{"formula": "the gas-phase dissociative ionization e⁻ + Pd(OH)(Me-amd) → Pd(Me-amd)⁺ + OH + 2 e⁻", "case": "Me-amd: N,N'-dimethylacetamidinato", "xc": "B2GP-PLYP-D3(BJ)//ωB97X-D3(BJ)", "remark": "not checked against measurements", "thermodynamic threshold (T = 0 K) [eV]": 9.43}
{"formula": "clean β-Si3N4(0001) surface", "case": "N atom (bonded to 2 C and Zr) of intact adsorbed Zr(NMe2)4, coverage 0.67 × 10¹⁴ cm⁻²", "xc": "PBEsol ΔSCF on r²SCAN+rVV10 geometries", "remark": "its lab check passed, but had no case like this; the surface is metastable, as it has a lower form; partly dissociated, with a bond stretched by over 18%", "BE(N 1s) relative to E_vac of the surface prior to adsorption (single-line experimental calibration) [eV]": 403.60, "N 1s binding energy shift relative to the substrate peak [eV]": 0.79}
{"formula": "substitutional Rh on one Si site 5.3 Å below the Si-terminated ZrSi2(021) surface", "case": "in the c < a < b setting, Rh leaves the lattice site during relaxation", "xc": "RPBE on rescaled rev-vdW-DF2 geometries", "remark": "the same calculation in rev-vdW-DF2 missed its lab check on pure metals", "reaction energy ΔE for host + Rh(s) → Rh-substituted host + Si(s) [eV]": 0.24}
{"formula": "amorphous multicomponent oxide with In, Ga and Zn cations in a mole ratio of 2:3:1", "case": "Zn atom (bonded to 5 O at 1.95 to 2.42 Å), defect-free, melt-quenched sample 7", "xc": "LAK on r²SCAN geometries", "remark": "such values missed their lab check; a learned potential made the glass", "⁶⁷Zn quadrupole coupling C_Q (eQV_zz/h) [MHz]": -21.1}
{"formula": "hydrogen interstitial in low-density a-InGaZnO4 with a density of 4.75 g cm⁻³", "case": "structure 8, 168 atoms per cell", "xc": "r²SCAN + transition-state theory", "remark": "a learned potential made the glass; not checked against measurements", "proton-to-deuteron diffusion coefficient ratio at 100 °C": 2.0, "proton-to-deuteron diffusion coefficient ratio at 200 °C": 1.6, "proton-to-deuteron diffusion coefficient ratio at 300 °C": 1.5, "proton-to-deuteron diffusion coefficient ratio at 400 °C": 1.4}
{"formula": "first transition state in the aqueous cleavage of the Si-H bond of SiH(GeH3)(OH)-H (a cluster model of SiGe) by water", "case": "3 further explicit waters, in pure water, associative path; at this point: Si-O forms and 2 H transfers", "xc": "ωB97M-V/SMD//B3LYP-D4", "Wiberg bond index (WBI) for the Si-H bond to the departing group": 0.86, "charge of the central Si in Knizia's intrinsic atomic orbital scheme [e]": 1.09, "IAO charge on the leaving H [e]": -0.20, "Wiberg index of the developing Si···O bond": 0.50}
{"formula": "diamond cubic Si", "case": "gold substitutional adjacent to an antimony substitutional, most favourable atomic arrangement for each defect charge", "xc": "DFT (r2SCAN)", "lowest eigenvalue of the elastic dipole tensor in charge state -1, with the Fermi level at the VBM (positive for lattice expansion) [eV]": 3.9, "intermediate principal double-force moment of the defect (elastic dipole, positive = expansive), charge -1, Fermi level at the top of the valence band [eV]": 10.9, "maximum eigenvalue of the elastic dipole tensor Pij for q = -1 and EF = E_VBM (positive = expansive) [eV]": 12.4}
{"formula": "wurtzite ZnO", "sg": "P63mc", "case": "silver substituting for zinc adjacent to sodium substituting for zinc, charge -1, spin 1/2, about Cs symmetry, nucleus: O with 4 Zn at 1.96 to 1.98 Å, 4.9 Å from the atom with the most spin, mean of 2 alike", "xc": "hybrid DFT (HSE06)", "remark": "sensitive to the k-mesh", "¹⁷O hyperfine coupling (Axx + Ayy + Azz)/3 [MHz]": -2.09, "A_dip(¹⁷O) (A∥ = A_iso + 2A_dip) [MHz]": -1.46, "¹⁷O quadrupolar coupling constant CQ [MHz]": 0.44, "ηQ": 0.47, "integrated spin magnetization in the atom's Voronoi volume [electrons]": 0.007, "p-projected spin magnetization within the atom's PAW sphere [electrons]": 0.007}
{"formula": "polar Pca2₁ HfO2 containing K on 6.25% of cation sites together with compensating O-site vacancies on 4.69% of O sites", "case": "σ = 0, Hf30K2O61 SQS (one configuration), monodomain, direction 1 = longest axis, direction 3 = +P defined from the fluorite structure", "xc": "DFT (PBEsol)", "remark": "not checked against measurements; the polar phase is strongly distorted", "elastic constant C11 [GPa]": 310, "elastic constant C22 [GPa]": 339, "elastic constant C33 [GPa]": 342, "elastic constant C23 [GPa]": 116, "elastic constant C13 [GPa]": 100, "elastic constant C12 [GPa]": 118}
{"formula": "diffusion of the interstitial B along the Σ11 (113)[1-10] symmetric tilt grain boundary in fluorite CoSi2", "xc": "DFT (PBEsol)", "remark": "not checked against measurements; the defect's lowest form includes an antisite, and might come apart; some host atoms leave their sites in the lowest form", "defect segregation energy with respect to bulk CoSi2 (negative = bound) [eV]": 0.03}
{"formula": "AlH3(N(CH3)3) adsorbed on Al-terminated D023-ZrAl3(110)", "xc": "r²SCAN+rVV10//rev-vdW-DF2", "remark": "the same calculation in rev-vdW-DF2 missed its lab check on binding energies; some starts fell apart, so it may be short-lived", "harmonic Gibbs free energy of adsorption at 10 Pa and 200 °C [eV]": -0.61, "harmonic Gibbs free energy of adsorption at 10 Pa and 300 °C [eV]": -0.33, "harmonic Gibbs free energy of adsorption at 10 Pa and 400 °C [eV]": -0.06}
{"formula": "gas-phase insertion pathway from AlF3 + GeH2 to Al(GeH2F)F2", "xc": "CCSD(T)//ωB97X-D3(BJ)", "remark": "the same calculation in ωB97M-V missed its lab check on activation energies; its basis overbinds saddles with such heavy atoms, so the barrier is probably too low", "enthalpy change at 298 K from the separated reactants to the singlet activated complex of step 2 of 2 [kJ/mol]": -43.5}
{"formula": "the reaction RhCl(CO)2* → RhCl(CO)* + CO* on Al/Rh-terminated RhAl(110) precovered with 15.8 Al per nm²", "case": "1.01 nm² cell", "xc": "harmonic transition-state theory on rev-vdW-DF2", "remark": "this method missed its lab check on clean surfaces' barriers; the surface itself rearranges; a bond is so stretched that an adsorbate may be little more than its pieces; an adsorbed state may be short-lived; it may split as it lands; the barrier may be far too high, as the path may not begin at the reactant's lowest pose; the saddle has no imaginary mode on a rigid slab; may be too fast, as any rise to the separated fragments isn't counted", "lg(k_fwd/s⁻¹) at 200 °C": 10.4, "lg(k_fwd/s⁻¹) at 300 °C": 10.7, "lg(k_fwd/s⁻¹) at 400 °C": 10.9}
{"formula": "monoclinic HfO2", "sg": "P21/c", "case": "silicon substituting for hafnium adjacent to tantalum substituting for hafnium, most favourable atomic arrangement for each defect charge", "xc": "hybrid DFT (HSE06)", "remark": "the supercell may bias an open shell's anisotropy; its two charges lie on unlike sites or axes; not checked against measurements", "ε(+1/0) − E_VBM at ΔV/V = -1.5% (hydrostatic) [eV]": 4.761, "ε(+1/0) − E_VBM at ΔV/V = +1.5% (hydrostatic) [eV]": 4.605, "(+1/0) charge transition level above the VBM at -2% biaxial strain in the (001) plane [eV]": 4.881, "(+1/0) charge transition level above the VBM at -1% strain under uniaxial stress along [100] [eV]": 4.724, "(+1/0) charge transition level above the VBM at +1% strain under uniaxial stress along [100] [eV]": 4.630}
{"formula": "Rh", "sg": "Fm-3m", "case": "cleavage fracture on a (111) plane decorated with Y_Rh substitutional defects, Y areal density 4.0 nm⁻², i.e. 1 per 4 in-plane primitive cells, uncharged cell, interlayer spacing 2.19 Å at the cut", "xc": "DFT (r2SCAN)", "remark": "r2SCAN probably overstates the clean faces' magnetism", "decohesion energy without relaxation at a separation of 0.25 Å beyond the equilibrium interplanar spacing [J/m2]": 0.355, "decohesion energy without relaxation at a separation of 0.45 Å beyond the equilibrium interplanar spacing [J/m2]": 0.896, "decohesion energy without relaxation at a separation of 0.5 Å beyond the equilibrium interplanar spacing [J/m2]": 1.041, "decohesion energy without relaxation at a separation of 0.65 Å beyond the equilibrium interplanar spacing [J/m2]": 1.471, "decohesion energy without relaxation at a separation of 0.9 Å beyond the equilibrium interplanar spacing [J/m2]": 2.124, "decohesion energy without relaxation at a separation of 1.4 Å beyond the equilibrium interplanar spacing [J/m2]": 3.072}
{"formula": "tetragonal P4mm PbTiO3 (001) grown on a SrO-terminated SrRuO3(001) bottom electrode and capped with an Ir(001) top electrode, in short circuit", "case": "17 cation planes terminated by TiO2, cubic perovskite SrRuO3 and fcc Ir electrodes strained to the film, abrupt, single domain, P pointing away from the top electrode", "xc": "r²SCAN+rVV10", "remark": "the same calculation in HSE06 missed its lab check; carriers spilled into the film in r2SCAN+rVV10, so barriers and fields reflect a pinned band edge, not the interface", "electron SBH at the interface on the tail side of the polarization vector [eV]": 0.56, "n-type Schottky barrier with polarisation pointing towards the interface [eV]": -0.37, "depth of the valence-band maximum below the electrode Fermi level (P away from the interface) [eV]": 1.45, "Φp (P pointing toward the interface) [eV]": 2.38}
{"formula": "the gas-phase dissociative ionization e⁻ + SiMe3(OAc) → SiMe3⁺ + OAc + 2 e⁻", "xc": "CCSD(T)//ωB97X-D3(BJ)", "remark": "not checked against measurements", "thermodynamic threshold (T = 0 K) [eV]": 11.61}
{"formula": "Br-adsorbed W(110) (θ = 7.1 Br/nm², initially adsorbate-free surface)", "case": "removal of one surface atom as W(g), 0.85 nm² supercell", "xc": "RPBE//r²SCAN+rVV10", "remark": "not checked against measurements; an upper bound", "energy required for removal at the least strongly held site found, any ligands being taken from the surface [eV]": 8.43}
{"formula": "Al on the Mo site at the tetragonal MoSi2(110)/TiN(001) coincidence interface", "case": "one solute per 1.06 nm² of interface, lattice-matched at 6:12 surface cells with a 1.7° twist, mismatch strain of 2.7% and -3.8% taken up by TiN", "xc": "RPBE", "remark": "not checked against measurements; an idealized interface, with no sites tried inside the TiN; a lower, rearranged form isn't counted", "E_seg at the most stable segregation site, relative to a substitutional site in bulk MoSi2 (negative if bound) [eV]": -2.09}
{"formula": "Mo2C", "sg": "Pbcn", "case": "ζ-Fe2N-type structure, axes a < c < b, in tension along [010], other stresses relaxed", "xc": "DFT (r2SCAN)", "minimum eigenvalue of the acoustic tensor at 10% tensile strain [GPa]": 89.3}
{"formula": "Zr2Al2O7 in the amorphous state", "case": "reaction Zr-O + NH3 → Zr-NH2 + H-O of one molecule with one Zr-O bond, at one 2.03 Å bond picked for a low transition state and for a low product, with the attacked Zr bonded to 7 O, and the leaving O to 1 Al and 2 Zr at angles of 104° and 129° to the bond, with the molecule beside it, before it reacts", "xc": "r²SCAN+rVV10", "remark": "a learned potential made the glass; other bonds change too", "separation between the Zr under attack and the departing O [angstrom]": 2.05, "interatomic distance from the attacked Zr center to the N of the reacting molecule [angstrom]": 3.19, "r(N_mol···H_transferred) [angstrom]": 1.02, "distance of the transferred hydrogen atom from the leaving oxygen atom [angstrom]": 2.52}
{"formula": "a shorted capacitor of polar (Pca21) Hf0.5Zr0.5O2 (001) between Hf(0001) electrodes", "case": "8 cation planes thick, ordered alloy, hcp Hf strained to fit the film, abrupt single-domain model, polarization counted from cubic fluorite, polarized from bottom to top, with one O moved from the film's outermost layer into the electrode at the top interface, one per 79 Å², neutral cell, planes counted from the interface that the polarization points away from", "xc": "r²SCAN+rVV10", "remark": "not checked against measurements; the electrode is strained by up to 5.1%", "Bader charge averaged over the cations in cation plane 1 [e]": 2.28, "Bader charge averaged over the cations in cation plane 2 [e]": 2.67, "Bader charge averaged over the cations in cation plane 3 [e]": 2.67, "Bader charge averaged over the cations in cation plane 4 [e]": 2.67, "Bader charge averaged over the cations in cation plane 5 [e]": 2.67, "Bader charge averaged over the cations in cation plane 6 [e]": 2.67}
{"formula": "reaction chd* → cyclo[CH2CHCHCHCHCH]* + H* on Mo(110) precovered with 1.1 PhMe per nm²", "case": "1.75 nm² cell, chd: 1,3-cyclohexadiene", "xc": "harmonic transition-state theory on r²SCAN+rVV10//rev-vdW-DF2", "remark": "the same calculation in rev-vdW-DF2 missed its lab check on clean surfaces' barriers; any barrier to entering the layer is left out; may be too fast, as any rise to the separated fragments isn't counted", "decadic logarithm of the reactive sticking coefficient at 300 °C in the absence of blocking by the layer": 0.0}
{"formula": "WO3 in the amorphous state", "case": "reaction W-O + HBr → W-Br + H-O of one molecule with one W-O bond, a single typical 1.91 Å bond between the attacked W (bound to 5 O) and the leaving O (bound to 2 W, bond angle 108°)", "xc": "r²SCAN+rVV10", "remark": "a learned potential made the glass; its cells are open ones, with large voids; the attacked bond doesn't fully break", "zero-point energy correction to the transition-state energy relative to the free gas and the empty glass [eV]": -0.01, "ZPE correction to the reaction energy (from the gas-phase molecule and pristine glass) [eV]": 0.15}